iron monoaluminide (FeAl) (P4/mmm) by r2SCAN => crystallographic density D_x 5.38 g/cm3, ΔE vs. competing phases -11 meV atom⁻¹, cohesive energy of the solid 4.38 eV atom⁻¹, density of states at the Fermi energy 0.23 per eV per atom [lab value: FeAl (Pm-3m): density = 5.56 g/cm³]
CoW4Si2 (Cmmm) by r2SCAN => E_f -0.10 eV atom⁻¹
gallium molybdate (Ga2Mo3O12) (P21/c) by r²SCAN+U => shear modulus μ 32 GPa, tensile modulus 69 GPa
Zr2LaBaSbO5 (P4/nmm) by r2SCAN => crystallographic density D_x 6.04 g/cm3, cohesive energy of the solid 6.50 eV atom⁻¹
WSi2O7 (Pmma) by r2SCAN => mean atomic volume 15.6 Å^3/atom
aluminum oxyfluoride (AlOF) (Pnma) by DD-r²SCANH => calculated band gap 10.31 eV
CuPO3 (I-4) by HSE06 => calculated band gap 4.39 eV
Ga2Zr4NaN2 (P3m1) by r²SCAN+rVV10 => net magnetic moment μ 0.00 μB/atom
UZnSr2O6 (P21/c) by HSE06 => calculated band gap 3.66 eV
SnRh4Co4Mn4Sb3 (P4/mmm) by r2SCAN => net magnetic moment μ 1.44 μB/atom
BiCu2SbS4 (Pm) by HSE06 => calculated minimum direct band gap 0.95 eV
Ir3Sb2Te9 (Cmcm) by r2SCAN => crystallographic density D_x 8.12 g/cm3, ΔE vs. competing phases 107 meV atom⁻¹, cohesive energy of the solid 3.54 eV atom⁻¹, density of states at the Fermi energy 0.29 per eV per atom